Calculated properties

InSiSe$_3$ in P$\bar{3}$1m, trigonal | HSE06 | theoretical VBM–CBM gap: 1.63 eV
Ag2CuPTe4 in I-42m | HSEsol | magnetization M: 0.00 μ_B/atom
PbZnVO$_4$(OH) in P2$_1$2$_1$2$_1$, orthorhombic | r2SCAN+U | theoretical VBM–CBM gap: 3.23 eV
Mg$_2$GeSiAs$_4$ in I$\bar{4}$, tetragonal | r2SCAN+rVV10 | density: 3.92 g/cm^3 | decomposition energy ΔE$_d$ (compound minus competing phases): 6 meV/atom | atomisation energy per atom: 3.47 eV per atom
SrCe(PO4)2 in C2/m | r2SCAN+rVV10 | atomic volume: 14.1 Å^3/atom
magnesium cadmium gallium sulfide (MgCdGa$_4$S$_8$) in P$\bar{4}$, tetragonal | r2SCANh | theoretical VBM–CBM gap: 3.63 eV
sodium gold germanide (NaAuGe) in Pnma, orthorhombic | r²SCAN | density: 8.02 g/cm^3 | decomposition energy ΔE$_d$ (compound minus competing phases): 45 meV/atom | atomisation energy per atom: 3.08 eV per atom | N(E$_F$): 0.24 per eV per atom
strontium manganese antimonide (SrMnSb$_2$) in P4/nmm, tetragonal | r2SCAN+DMFT at 600 K with a fixed double counting, paramagnetic, with an assumed rate for phonons (remark: with mostly assumed scattering, and sensitive to the k-mesh) | thermopower at 600 K from DMFT: 13.4 μV/K
NiMnTiO4 in P4322 | r2SCAN+U | magnetization M: 0.43 μ_B/atom
Ca2HgCdSe4 in I-42m | r²SCAN | ε$_∞$ (r2SCAN): 5.39
BaBi$_2$O(BO$_3$)$_2$ in P6$_3$/m, hexagonal | G0W0 with spin-orbit coupling | theoretical VBM–CBM gap: 4.57 eV
intermetallic Ca$_3$RhGa$_3$ in C2/m, monoclinic | r2SCAN with the coupling to phonons | r2SCAN electronic specific heat coefficient γ, including any spin-orbit correction: 14.59 mJ/(mol K²)
PrNiZn in P-62m | r2SCAN, with independent particles | k$_{film}$(248 nm): 2.28 | n$_{film}$(248 nm): 1.32
scandium titanium nitride (Sc$_4$TiN$_5$) in I4/m, tetragonal | r²SCAN | optical transmission window width above the lowest-energy plasmon: 0.55 eV | energy width of the hyperbolic regime: 0.00 eV | CIELAB chroma C*$_{ab}$: 10 | CIE L*: 55.4 | CIELAB a*: -9 | colour coordinate b*: -6
chalcopyrite CuGaTe$_2$, temperature: 300 | HSE06 | phonon thermal conductivity along c at 300 K from Boltzmann transport calculations with the HSE06 hybrid functional: 10.24 W m⁻¹ K⁻¹ [experiment: thermal conductivity = 0.064 W/(cm K) (chalcopyrite)]
Cs2Pd3Se4 in Fmmm | r2SCAN+rVV10 | modulus of rigidity (G): 11 GPa | elastic modulus (E): 29 GPa